Simulation summary

DFT (r2SCAN) predicts that Sr3V2H2O5 in Immm has a net moment of 0.00 μB/atom.
DFT (r2SCAN) predicts that LaNiIr in Imma has a mean Bader basin volume (La) of 18.8 Å³, a mean Bader basin volume (Ni) of 13.6 Å³ and a mean Bader basin volume (Ir) of 20.4 Å³.
DFT (r2SCAN) predicts that Ba2MgAg4Zn3 in P-4m2 has a resistivity times mean free path along worst axis of 20.2 ×10⁻¹⁶ Ω m².
DFT (r2SCAN) gives the Mössbauer signal from 57Fe nuclei in Nb2FeB2 in Cmmm an isomer shift against α-iron (Fe) of -0.02 mm/s, a quadrupole splitting (Fe) of 0.02 mm/s, a field gradient Vzz (Fe) of 0.113 ×10²¹ V/m², a field gradient's asymmetry (Fe) of 0.48 and a spin moment in atomic sphere (Fe) of 2.44 μB.